Computed values

1. GaInZnO₄ [R3m], Ta substitutional on Ga (TaGa), modeled as ordered, charge state q = +2: PBEsol (remark: its small supercell probably lowers the symmetry) nearest-neighbor Ta–O distance (3 O atoms) 1.89 Å, spring constant along the Ta–O axis for each of the 3 nearest O atoms 20.7 eV/Å², Ta–O distance (4th to 5th nearest O atoms) 1.98 Å, radial spring constant between tantalum and the 4th to 5th closest oxygen atoms 9.4 eV/Å²
2. beta-Ga₂O₃, Ta substitutional on Ga (TaGa), Ga_oct site, defect charge +2: HSE06 nearest-neighbor Ta–O distance (2 O atoms) 1.92 Å, spring constant along the Ta–O axis for each of the 2 nearest O atoms 15.3 eV/Å², separation between tantalum and its 3rd closest neighbouring oxygen atom 1.96 Å, k_stretch(Ta–O) for the 3rd nearest O 11.1 eV/Å², Ta–O distance (4th nearest O atom) 2.01 Å, k_stretch(Ta–O) for the 4th nearest O 8.0 eV/Å²